First-principles data

According to DFT-PBEsol, Ru replacing Ag in chalcopyrite AgAlSe₂ (1 in 10) has an energy of substitution of 2.82 eV.
At the rVV10 level, Mg substituting for In (site 2 of 2) in In3Te4 (R-3m) (1 in 12) shows an energy of substitution of -0.73 eV.
According to DFT-r2SCAN, Li substituting for Pd in La2PdAgSb4 (P-4m2) (1 in 4) has an energy of substitution of -0.55 eV.
At the r2SCAN+rVV10 level, Fe replacing Ge in rhombohedral NiIn₂GeO₆ (R3) (1 in 4) (remark: doubtful: it includes the strain energy of another functional's geometry) shows an energy of substitution of 1.61 eV.
According to DFT-HSE06, Zr replacing W in cubic NbWMn₄ (F4̄3m) (1 in 4) (remark: doubtful) has an energy of substitution of -2.32 eV.
At the r2SCAN+D3(BJ) level, Be substituting for N in CN (Pnnm) (1 in 16) (remark: doubtful: it includes the strain energy of another functional's geometry) shows an energy of substitution of 2.55 eV.
According to DFT-r2SCAN, Si replacing Sb (site 1 of 2) in orthorhombic FrRbSb₃ (Fmmm) (1 in 18) has an energy of substitution of 1.12 eV.
At the HSE06+D3(BJ) level, V substituting for Hf in Hf2ZrTiSe8 (P2/m) (1 in 6) (remark: doubtful: it includes the strain energy of another functional's geometry) shows an energy of substitution of 2.19 eV.
At the r2SCAN+SOC level, Bi substituting for Te (site 1 of 2) in Cd2Hg2SeTe3 (Pmm2) (1 in 12) (remark: doubtful: it includes the strain energy of another functional's geometry) shows an energy of substitution of 1.54 eV.
According to PET-OMat-S (machine-learned potential), Al replacing Ni in tetragonal Hf₄NiSi (P4/mcc) (1 in 4) has an energy of substitution of 0.35 eV.
At the r2SCAN+SOC level, As replacing N in monoclinic Zr₆N (C2/m) (1 in 4) (remark: doubtful: it includes the strain energy of another functional's geometry) shows an energy of substitution of 3.28 eV.
According to r2SCAN+D3(BJ)-ATM, Bi replacing Hf in triclinic HfAt₄ (P1̄) (1 in 6) (remark: doubtful: it includes the strain energy of another functional's geometry) has an energy of substitution of 2.98 eV.